Computed values

reaction Ru(acac)2(CO)2* → Ru(acac)2(CO)* + CO* on Ru(10-15) precovered with 10.6 B per nm², 1.69 nm² cell, acac: acetylacetonate; harmonic transition-state theory on rev-vdW-DF2 (remark: this method missed its lab check on clean surfaces' barriers; the surface itself rearranges; the search may have missed a lower arrangement of the layer; DFT didn't follow the whole path; may be too fast, as any rise to the separated fragments isn't counted); log10 of the forward rate constant in s⁻¹ (200 °C) 5.5; log10 of the forward rate constant in s⁻¹ (300 °C) 6.9; log10 of the forward rate constant in s⁻¹ (400 °C) 7.9; log10 of the reaction probability per collision from the gas (300 °C) 0.0
dissociation of adsorbed Si3H8 into SiH3SiH2SiH2* and H* on Si-terminated MoSi2(112) (tetragonal phase) bearing 4.0 PF3 per nm², periodic surface cell of 1.24 square nanometres; harmonic transition-state theory on optB88-vdW//rev-vdW-DF2 (remark: the same calculation in rev-vdW-DF2 missed its lab check on clean surfaces' barriers; the surface itself rearranges; the layer rearranges into a lower form than its reference; an adsorbed state may be short-lived; the layer has a lower arrangement that the search missed; counts from the reactant's rearranged layer; the top may be too high, as its layer is in a higher form than the reactant's; the search may have missed a lower arrangement of the layer); log10 of the forward rate constant in s⁻¹ (200 °C) 7.2; log10 of the forward rate constant in s⁻¹ (300 °C) 8.0; log10 of the forward rate constant in s⁻¹ (400 °C) 8.6
Ti–CH3CH(CH3)O bond scission in surface-bound Ti(CH3CH(CH3)O)4, yielding Ti(CH3CH(CH3)O)3* and CH3CH(CH3)O*, on the Si-terminated (111) facet of C54-phase TiSi2 with 7.7 coadsorbed Cl atoms per nm², periodic surface cell of 1.82 square nanometres; harmonic transition-state theory on optB88-vdW//rev-vdW-DF2 (remark: the same calculation in rev-vdW-DF2 missed its lab check on clean surfaces' barriers; the surface itself rearranges; an adsorbed state may be short-lived; the layer rearranges into a higher form than its reference, and a lower one may exist; may include a further rebuilding of the surface; may be too fast, as any rise to the separated fragments isn't counted); log10 of the forward rate constant in s⁻¹ (200 °C) -1.8; log10 of the forward rate constant in s⁻¹ (300 °C) -0.2; log10 of the forward rate constant in s⁻¹ (400 °C) 0.9
reaction Rh(C2H4)2(Cp)* → Rh(C2H4)(Cp)* + C2H4* on Rh(211) precovered with 11.2 H per nm², periodic surface cell of 1.78 square nanometres; harmonic transition-state theory on rev-vdW-DF2 (remark: this method missed its lab check on clean surfaces' barriers; an adsorbate's ring lies on the surface, and has nearly left its metal; an adsorbed state may be short-lived; may be too fast, as any rise to the separated fragments isn't counted; further bonds break past the saddle); log10 of the forward rate constant in s⁻¹ (200 °C) 12.7; log10 of the forward rate constant in s⁻¹ (300 °C) 12.8; log10 of the forward rate constant in s⁻¹ (400 °C) 12.8
*HCO → *CH + *O on the Hf/N-terminated HfN(100) facet; harmonic transition-state theory on RPBE//rev-vdW-DF2; log10 of the forward rate constant in s⁻¹ (200 °C) -2.1; log10 of the forward rate constant in s⁻¹ (300 °C) 0.5; log10 of the forward rate constant in s⁻¹ (400 °C) 2.3; log10 of the backward rate constant in s⁻¹ (300 °C, per site at unit coverages) -0.4
reaction SiH3CH3* → SiH2CH3* + H* on Si-terminated NiSi2(111) precovered with 7.8 CO per nm², periodic surface cell of 1.15 square nanometres; harmonic transition-state theory on optB88-vdW//rev-vdW-DF2 (remark: the same calculation in rev-vdW-DF2 missed its lab check on clean surfaces' barriers; an adsorbed state may be short-lived; the layer has a lower arrangement that the search missed; the surface itself rearranges; the layer is metastable); log10 of the forward rate constant in s⁻¹ (200 °C) 6.1; log10 of the forward rate constant in s⁻¹ (300 °C) 7.0; log10 of the forward rate constant in s⁻¹ (400 °C) 7.6
reaction AlH2(MeCp)* → AlH2* + (MeCp)* on Al-terminated D023-ZrAl3(110); harmonic transition-state theory on rev-vdW-DF2 (remark: this method missed its lab check on barriers); log10 of the forward rate constant in s⁻¹ (200 °C) 6.8; log10 of the forward rate constant in s⁻¹ (300 °C) 8.0; log10 of the forward rate constant in s⁻¹ (400 °C) 8.8; log10 of the backward rate constant in s⁻¹ (300 °C, per site at unit coverages) 10.6; log10 of the reaction probability per collision from the gas (300 °C) 0.0
reaction Hf(CH3)(Cp)* → Hf(CH3)* + (Cp)* on Si-terminated HfSi(210) (axes b < c < a); harmonic transition-state theory on r2SCAN+rVV10//rev-vdW-DF2 (remark: the same calculation in rev-vdW-DF2 missed its lab check on barriers; the saddle has no imaginary mode on a rigid slab; the barrier may be too low, as DFT didn't follow the whole path; a much lower path may exist; DFT didn't follow the whole path); log10 of the forward rate constant in s⁻¹ (200 °C) -15.2; log10 of the forward rate constant in s⁻¹ (300 °C) -10.4; log10 of the forward rate constant in s⁻¹ (400 °C) -7.0; log10 of the backward rate constant in s⁻¹ (300 °C, per site at unit coverages) 4.8
reaction Ni(CH2CHCH2)(Cp)* → Ni(CH2CHCH2)* + (Cp)* on Al/Ni-terminated NiAl(110) precovered with 4.3 C2H5 per nm², periodic surface cell of 0.94 square nanometres; harmonic transition-state theory on rev-vdW-DF2 (remark: this method missed its lab check on clean surfaces' barriers; the layer rearranges into a higher form than its reference, and a lower one may exist; a lower path, on which other bonds change too, may exist; a lower path may have been missed; only an estimate, as no saddle converged; may be too fast, as any rise to the separated fragments isn't counted); log10 of the forward rate constant in s⁻¹ (200 °C) -12.4; log10 of the forward rate constant in s⁻¹ (300 °C) -8.2; log10 of the forward rate constant in s⁻¹ (400 °C) -5.1; log10 of the reaction probability per collision from the gas (300 °C, if the layer doesn't block it) -21.9
reaction AlH2(acac)* → AlH2* + acac* on Al/Cu-terminated η2-CuAl(001) (axes b < c < a), acac: acetylacetonate; harmonic transition-state theory on r2SCAN+rVV10//rev-vdW-DF2 (remark: the same calculation in rev-vdW-DF2 missed its lab check on barriers; no saddle was found on the path); log10 of the forward rate constant in s⁻¹ (200 °C) 0.9; log10 of the forward rate constant in s⁻¹ (300 °C) 3.6; log10 of the forward rate constant in s⁻¹ (400 °C) 5.6; log10 of the backward rate constant in s⁻¹ (300 °C, per site at unit coverages) 9.4; log10 of the reaction probability per collision from the gas (300 °C) 0.0
elementary step SiH3N(CH3)2* → N(CH3)2* + SiH3* over the Si termination of TaSi2(10-12) covered by an additional 11.8 Si atoms per nm², periodic surface cell of 1.53 square nanometres; harmonic transition-state theory on r2SCAN+rVV10//rev-vdW-DF2 (remark: the same calculation in rev-vdW-DF2 missed its lab check on clean surfaces' barriers); log10 of the forward rate constant in s⁻¹ (200 °C) 7.3; log10 of the forward rate constant in s⁻¹ (300 °C) 8.1; log10 of the forward rate constant in s⁻¹ (400 °C) 8.8; log10 of the backward rate constant in s⁻¹ (300 °C, per site at unit coverages) -0.4; log10 of the reaction probability per collision from the gas (300 °C) -0.1
the reaction Al(N(CH3)2)I2* → AlI2* + N(CH3)2* on Al/Cu-terminated θ-CuAl2(101); harmonic transition-state theory on optB88-vdW//rev-vdW-DF2 (remark: the same calculation in rev-vdW-DF2 missed its lab check on barriers); log10 of the forward rate constant in s⁻¹ (200 °C) 7.1; log10 of the forward rate constant in s⁻¹ (300 °C) 8.2; log10 of the forward rate constant in s⁻¹ (400 °C) 9.0; log10 of the backward rate constant in s⁻¹ (300 °C, per site at unit coverages) 11.7; log10 of the reaction probability per collision from the gas (300 °C) 0.0